[PET-OMAD-S (machine-learned potential)] WV2Ru5 (Fmm2): ΔHf = -0.1 eV per atom
[r2SCAN+SOC] ZrTi2Ru (P4mm): ΔHf = -0.3 eV per atom